Simulation summary

We ran HSE06 on r²SCAN geometries on an O atom (bonded to 1 In and 2 Zn; 3.77 Å from the defect) at interstitial H (charge +1; as a hydroxyl; nearest metals Zn at 2.4 Å, Zn at 2.5 Å, Zn at 2.5 Å, Zn at 2.6 Å and In at 2.7 Å) in a-InZnO (In:Zn = 1:5) (remark: such values missed their lab check; a learned potential made the glass; the sign means little, as η is near 1) and found that its electric quadrupole coupling constant C_Q of the O-17 nucleus is -3.59 MHz.